First-principles data

compound & space group & functional & result \\
\hline
Pt2AuZn3 & P4/mmm & MACE-MPA-0 (machine-learned potential) & elastic tensor component C44 52.73 GPa; Voigt-Reuss-Hill Poisson ratio ν_VRH 0.359; longitudinal acoustic velocity (polycrystalline average) 3.800 km s⁻¹; aggregate shear-wave velocity VS 1.781 km s⁻¹; elastic Debye temperature θD 241.6 K \\
rhombohedral K2RbScI6 & R3 & SevenNet-l3i5 (machine-learned potential) & elastic tensor component C44 3.61 GPa; Voigt-Reuss-Hill Poisson ratio ν_VRH 0.365; longitudinal acoustic velocity (polycrystalline average) 1.751 km s⁻¹; aggregate shear-wave velocity VS 0.807 km s⁻¹; elastic Debye temperature θD 73.41 K \\
rhombohedral In4GaAs3Sb2 & R3m & PET-OMAD-S (machine-learned potential) & elastic tensor component C44 20.09 GPa; Voigt-Reuss-Hill Poisson ratio ν_VRH 0.296; hardness (Vickers, empirical estimate) 3.333 GPa; longitudinal acoustic velocity (polycrystalline average) 3.693 km s⁻¹; aggregate shear-wave velocity VS 1.988 km s⁻¹; elastic Debye temperature θD 213.5 K \\
rhombohedral Mg2Cd4ZnSe7 & R3m & PET-MAD-S 1.6+D3(BJ) (machine-learned potential) & elastic tensor component C44 15.19 GPa; Voigt-Reuss-Hill Poisson ratio ν_VRH 0.350; longitudinal acoustic velocity (polycrystalline average) 3.880 km s⁻¹; aggregate shear-wave velocity VS 1.863 km s⁻¹; elastic Debye temperature θD 208.6 K \\